Compound; System; Method; Remark; ε∞ (mean)
P42/nmc-phase Hf0.5Zr0.5O2 with 6.25% La and 6.25% Y cation substitution, compensated by vacancies on 3.12% of the O sites; fully relaxed, single Hf14Zr14La2Y2O62 SQS; hybrid DFT (HSE06); "not checked against measurements; the tetragonal cell is distorted, and is tetragonal only on average"; 4.49
polar orthorhombic ZrO2 (No. 29) with 3.12% of the anions replaced by C and 3.12% of the O sites vacant to balance charge; fully relaxed Zr32C2O60 supercell; DFT (LDA); not checked against measurements; 5.82
yttrium-doped tetragonal Hf0.25Zr0.75O2 (space group P42/nmc) with Y on 6.25% of its cation sites and compensating vacancies on 1.56% of its O sites; fully relaxed, single Zr23Hf7Y2O63 SQS; hybrid DFT (HSE06); not checked against measurements; 4.61
polar orthorhombic Hf0.75Zr0.25O2 (space group 29) with cation-site Gd at 12.5% and compensating O vacancies on 3.12% of the O sublattice; fully relaxed, single Hf21Zr7Gd4O62 SQS; DFT (LDA); not checked against measurements; 5.10
(Ge, Sn) co-doped monoclinic ZrO2 (P21/c) with 6.25% Ge and 6.25% Sn on the cation sites; fully relaxed, single Zr28Ge2Sn2O64 SQS; hybrid DFT (HSE06); not checked against measurements; 4.46